compound, space group, system, functional, remark, result
CuAu-ordered Ga2AsP, P-4m2, P on Ga's site, r2SCAN with HSE06 band edges, -, "ZPL position for hole capture by a center of charge 0 0.96 eV; relaxation energy E_rel (hole capture, initial charge 0) 0.18 eV; mean phonon energy E_ph for capture of a hole by the 0 charge state 31 meV; classical NMP hole-capture barrier (initial charge state 0) 0.86 eV; luminescence peak if a centre of charge 0 captures a hole radiatively 0.78 eV; PL band width W(300 K) for hole capture by the 0 state 0.24 eV"
Na2Ba2UO2S4, P-1, Mg on Na's site, r2SCAN with HSE06 band edges, further charges may be stable, "ZPL position for hole capture by a center of charge 0 1.71 eV; relaxation energy E_rel (hole capture, initial charge 0) 0.47 eV; mean phonon energy E_ph for capture of a hole by the 0 charge state 49 meV; lower bound on the Huang–Rhys factor S for hole capture in charge state 0 9.7; classical NMP hole-capture barrier (initial charge state 0) 0.81 eV; luminescence peak if a centre of charge 0 captures a hole radiatively 1.24 eV"
K₂AgAs₃Se₆, P2₁/c, As_Ag, r2SCAN+rVV10 with HSE06 band edges, further charges may be stable, "zero-phonon line (ZPL) for electron capture at q = +2 1.45 eV; d_FC (electron capture, initial charge state +2) 0.59 eV; average vibrational quantum for electron capture by a centre of charge +2 12 meV; lower bound on the electron–phonon coupling strength (Huang–Rhys S) for electron capture at defect charge +2 50.6; classical electron capture barrier for charge state +2 0.32 eV; PL band maximum ħω_max for radiative capture of a CBM electron in charge state +2 0.87 eV"
La₄Si₂O₇Se₃, I4₁/amd, "Mg_La, site 16h at 0 0.01 0.33", r2SCAN with HSE06 band edges, -, "zero-phonon line (ZPL) for electron capture at q = 0 2.56 eV; d_FC (electron capture, initial charge state 0) 0.65 eV; average vibrational quantum for electron capture by a centre of charge 0 25 meV; lower bound on the electron–phonon coupling strength (Huang–Rhys S) for electron capture at defect charge 0 26.2; classical electron capture barrier for charge state 0 1.42 eV; PL band maximum ħω_max for radiative capture of a CBM electron in charge state 0 1.92 eV"